Simulation summary

Compound, Space group, System, Functional, Remark, Result, expt.
Ba25 Sr24 Zn26, P2/m, ISPIN = 1, r2SCAN, -, volume 43 Å3/atom, -
Heusler Pd2ZrAl, -, compare: structure, BEEF-vdW, -, BEEF-vdW formation energy -0.774 eV per atom; standard deviation σ_BEEF of the formation energy E_f 0.084 eV per atom; ensemble standard deviation of the energy relative to the lower-energy structure reported in its trial 51 meV atom⁻¹; ensemble probability of being more stable than the lower-energy structure reported in its trial 63 %, -
Co1 Mn1 Si1, P4/nmm, transition: Néel, r2SCAN linear response, -, θCW (linear response) 346 K; magnon band width W_mag (linear-response method) 750 meV, -
Mg3 S2 Te1, Cmc21, -, r2SCAN, -, clamped-ion permittivity ε∞ computed with the r2SCAN functional 4.31, -
B6 Nb1 Sc2, P6/mmm, -, r2SCAN, -, magnetic moment 0.0 μB per atom, -
Fe1 Na2 S4 Sn1, I-4, -, r2SCAN, -, density 2.91 g/cm3; energy above the lowest-energy combination of other phases 34 meV atom⁻¹; atomization energy per atom 3.61 eV per atom, -
Se1 Sn1, P63mc, -, r2SCAN+rVV10, -, density 5.61 g/cm3; energy above the lowest-energy combination of other phases 78 meV atom⁻¹; atomization energy per atom 3.48 eV per atom; DOS at EF 0.08 per eV per atom, "Se1 Sn1 (Pnma): cohesive energy = 619 kJ/mol (heats of formation); Se1 Sn1 (orthorhombic, Pnma): density = 6.179 g/cm³ (300 K)"
B1 Cl1 Ho4 O7, P21/c, -, r2SCAN+rVV10, -, ΔHf -3.7 eV per atom, -
Bi2 Ca3 Li4 Sn1, I4mm, -, r2SCAN+rVV10, -, density 4.64 g/cm3; atomization energy per atom 2.93 eV per atom, -
cubic CsHgCl3, Pm-3m, start: HSE06, derived from G₀W₀@HSE06, -, ΔEg (G₀W₀ − HSE06) 0.89 eV, -
TlMn3AlO8, R-3m, -, r2SCAN, the magnetic order is undecided, maximum local magnetic moment 2.55 μB; μ_0M_s 0.00 T; energy advantage of parallel spin alignment over the best alternative arrangement 0.0 meV per magnetic atom, -
Cu1 N2 Pa1, R-3m, -, r2SCAN+rVV10, -, magnetic moment 0.0 μB per atom, -
Bi1 La1 O6 Ra2, R3, -, r2SCANh, -, magnetic moment 0.0 μB per atom, -
Be1 F1 O3 P1, R3, compare: mixture, PBE against the same mixture, -, formation energy from competing phases (GGA-PBE) 13 meV atom⁻¹, -
BaPdF6, R-3, -, r2SCAN, -, magnetic moment 0.0 μB per atom, -
Ba1 Ge1 Li2, Pmmn, -, PBE, -, density 3.67 g/cm3; energy above the lowest-energy combination of other phases -17 meV atom⁻¹; atomization energy per atom 2.62 eV per atom; DOS at EF 0.116 per eV per atom, -
Bi3 La2 Li3, R-3m, -, HSE06, -, calculated band-gap energy 0.0 eV, -
Cl4 N2 Zn1 Zr2, R-3m, -, r2SCAN+rVV10, -, ΔHf -1.9 eV per atom, -
Tl2AlF5·H2O, Cmcm, -, r2SCAN, -, magnetic moment 0.0 μB per atom, -
Au1 Cs3 Pb4, P-4m2, -, r2SCAN+rVV10, -, ΔHf -0.3 eV per atom, -
Na2 O7 S2, P1, -, PBE, -, ΔHf -1.6 eV per atom, Na2 O7 S2 (P-1): formation enthalpy = -1925.1 kJ/mol (298 K)
Fe3 Ta2 V1, P63/mmc, -, r2SCAN, -, maximum local magnetic moment 2.33 μB; μ_0M_s 0.00 T; magnitude of the spin polarisation of the Fermi-level density of states 0.0 %; energy advantage of parallel spin alignment over the best alternative arrangement -41 meV per magnetic atom, -
Au1 In1 Y2, P4/mmm, -, PBE, -, volume 25 Å3/atom, -
Pb1 Pt2 Rb2, Ibam, -, r2SCAN, -, magnetic moment 0.0 μB per atom, -